## rhombohedral Sr3LaFeO6 (#167)
PBE+U results
heat of formation: -2.94 eV per atom

## Pd5NiTe6 (P-3m1)
PET-OMat-S (machine-learned potential) results
V/N: 21.4 Å3/atom